Computed values

crystal	case	method	remark	ΔG of the product complex vs. separated reactants (25 °C) [kJ mol⁻¹]
aqueous cleavage of the Si-O bond of SiF-O at a corner of the prism Si6O9, on the edge between its two triangles, whose other corners bear H (a cluster model of SiO2) by water (helped by H3PO4)	3 extra explicit H2O, [etchant] = 1 M, associative pathway	PBE0-D3(BJ)/SMD//B3LYP-D4	this method missed its lab check	9.7
aqueous-phase hydrolysis of the B–N linkage in the cluster B(NH2)2-NHB(NH2)2 modelling boron nitride	associative reaction in pure water with 3 more waters included explicitly	PBE0-D3(BJ)/SMD//B3LYP-D4	this method missed its lab check	-19.4
aqueous oxidation of the Si-As bond of SiH2(OH)-AsH2 (a cluster model of arsenic-doped silicon) by H2O2 with F⁻	stepwise oxidation mechanism, with 3 additional explicit waters, etchant as a preformed complex at 1 M	LC-ωPBE-D3(BJ)/SMD//B3LYP-D4	this method missed its lab check	-365.6
the aqueous oxidation of the Ge-Si bond of GeH(SiH3)(OH)-SiH3 (a cluster model of SiGe) by H2O2 with F⁻	3 further explicit waters, etchant at 1 mol/L, its parts already together, multistep oxidation	ωB97M-V/SMD//B3LYP-D4	this method missed its lab check	-429.6
B-O bond-breaking reaction in wet etching of borosilicate glass (modeled as a B(OH)2-OSi(OH)3 cluster) by aqueous OH⁻	6 extra explicit H2O, [etchant] = 1 M, associative pathway	PBE0-D3(BJ)/SMD//B3LYP-D4	this method missed its lab check	-22.8
F⁻ attack on a Ge(OH)3-OGe(OH)3 cluster representing GeO2 with Ge–O bond rupture in aqueous medium	4 extra explicit H2O, [etchant] = 1 M, associative pathway	r2SCAN-D4/SMD//B3LYP-D4	this method missed its lab check	-14.7
the aqueous cleavage of the B-O bond of B(OH)2-OSi(OH)3 (a cluster model of borosilicate glass) by water	2 further explicit waters, in pure water, associative path	DLPNO-CCSD(T)/CBS//B3LYP-D4 plus ωB97M-V/SMD solvation	this method missed its lab check	12.2
reaction in which H2O2 oxidizes the Si-Si bond of the silicon model cluster SiF3-SiH2F in water	microsolvated by 3 additional H2O, c(etchant) = 1 mol/L, oxidation in multiple steps	DLPNO-CCSD(T)/CBS//B3LYP-D4 plus ωB97M-V/SMD solvation	this method missed its lab check	-566.6
HF-induced splitting of Si(GeH3)F2-GeH3 (SiGe model cluster) at its Si–Ge bond under aqueous conditions	3 extra explicit H2O, [etchant] = 1 M, associative pathway	LC-ωPBE-D3(BJ)/SMD//B3LYP-D4	this method missed its lab check	-78.8
Si–N bond cleavage by aqueous NH2O⁻ in the silicon nitride cluster model Si(NH2)3-N(SiH3)2	3 extra explicit H2O, [etchant] = 1 M, associative pathway	ωB97M-V/C-PCM//B3LYP-D4	this method missed its lab check	-13.6
the aqueous cleavage of the Si-O bond of Si(OSiH3)2(OCH3)-OSiH3 (a cluster model of SiO2) by H3PO4	3 further explicit waters, etchant at 1 mol/L, associative path	r2SCAN-D4/SMD//B3LYP-D4	this method missed its lab check	23.3
F⁻ attack on a Zr(OH)F2-OZr(OH)3 cluster representing ZrO2 with Zr–O bond rupture in aqueous medium	plus 3 explicit H2O, etchant conc. 1 M, route beginning with attachment of the incoming group to the metal	PBE0-D3(BJ)/SMD//B3LYP-D4	this method missed its lab check; includes the metal's uptake of water; the metal may hold too few waters; forms with a further bridge, which can be much lower, were left out	-66.4